| formula | space group | system | method | result |
|---|---|---|---|---|
| Au6Al | R-3, No. 148 | under 20 GPa pressure | r2SCAN | change in volume -10.48 % |
| Hg2Mg2S3Te | Cm, No. 8 | - | HSE06 | calculated band gap 1.11 eV |